Cu2SiSe3 (Cmc21) / vdW-DF3-opt1 / direction-averaged hole mass mh (harmonic mean): 0.637 m_0
Ge6SnSe8 (R-3, No. 148) / SOGGA / direction-averaged hole mass mh (harmonic mean): 0.827 m_0
BaSrTl4O4 (P2/m) / r²SCAN+D3(BJ) / direction-averaged hole mass mh (harmonic mean): 0.617 m_0 / GH: 17.46 GPa / polycrystalline Young's modulus (Hill): 45.48 GPa / SrTl2O2–BaTl2O2 mixing energy (R-3m endmembers as reference): 6.386 meV/atom / isotropic Poisson ratio (VRH): 0.302
BeAg2SiTeSe3 (P1, No. 1) / HLE17 (remark: doubtful) / direction-averaged hole mass mh (harmonic mean): 1.075 m_0
ordered AuBr0.5I0.5 (P42cm, No. 101), nanosheet, 1-layer slab / rVV10 / direction-averaged hole mass mh (harmonic mean): 0.456 m_0
ordered Cs1.5Rb0.5GeCl3Br (Amm2, No. 38) / DFT (LDA) / direction-averaged hole mass mh (harmonic mean): 0.243 m_0
CsCdInP2 (C2/m, No. 12) / DFT-PBEsol / direction-averaged hole mass mh (harmonic mean): 0.747 m_0
Li4MgZnCd2As4 (I-42m) / BEEF-vdW / direction-averaged hole mass mh (harmonic mean): 0.117 m_0 / largest normal-mode wavenumber at the simulation cell's Brillouin-zone center: 385.5 1/cm
YHBrI (R3m, No. 160) / rev-vdW-DF2 / direction-averaged hole mass mh (harmonic mean): 0.913 m_0
HRhS2 (Pmn21, No. 31) / r²SCAN+D3(BJ) / direction-averaged hole mass mh (harmonic mean): 0.885 m_0
Ge2SSe (Pmc21), sheet, 2 layers / SCAN / direction-averaged hole mass mh (harmonic mean): 0.450 m_0
CsLiZrF6 (P312, No. 149) / DFT-PBEsol / direction-averaged hole mass mh (harmonic mean): 2.389 m_0 / GH: 10.06 GPa / polycrystalline Young's modulus (Hill): 26.40 GPa / C11: 41.46 GPa / C12: 18.86 GPa
Sr2CaSe3 (Cmcm, No. 63) / DFT-r2SCAN / direction-averaged hole mass mh (harmonic mean): 0.403 m_0 / CaSe–SrSe mixing energy (P63/mmc endmembers as reference): 11.09 meV/atom
Sr6IrRhC6P4N2 (Pm, No. 6) / rev-vdW-DF2 (remark: doubtful: the gap is so narrow that the bands may be inverted) / direction-averaged hole mass mh (harmonic mean): 0.636 m_0
Ca2MgS3 (P-3m1, No. 164) / DFT-r2SCAN / direction-averaged hole mass mh (harmonic mean): 0.559 m_0
RbGaSbH (P3m1, No. 156) / DFT (LDA) / direction-averaged hole mass mh (harmonic mean): 0.085 m_0
YBr3 (R-3, No. 148), nanosheet, 3-layer stack / r²SCAN+D3(BJ) / direction-averaged hole mass mh (harmonic mean): 4.593 m_0
SrZn2Sb2O8 (P-3, No. 147) / DFT-PBEsol (remark: doubtful) / direction-averaged hole mass mh (harmonic mean): 5.089 m_0
GaAlSb2 (Pmn21) / MS1 / direction-averaged hole mass mh (harmonic mean): 0.148 m_0
SiSe2 (P-4m2), sheet, 1 layer / DFT (LDA) / direction-averaged hole mass mh (harmonic mean): 0.530 m_0
CaSbO4 (P-1, No. 2) / vdW-DF-cx (remark: doubtful) / direction-averaged hole mass mh (harmonic mean): 7.713 m_0
Li2RaGeSe4 (I-42m, No. 121) / MS0 / direction-averaged hole mass mh (harmonic mean): 0.879 m_0
ordered CsCl0.75Br0.25 (I4/mmm, No. 139) / DFT-r2SCAN (remark: doubtful) / direction-averaged hole mass mh (harmonic mean): 1.696 m_0
Pb3S2Se (C2/c) / DFT (LDA) (remark: doubtful) / direction-averaged hole mass mh (harmonic mean): 0.118 m_0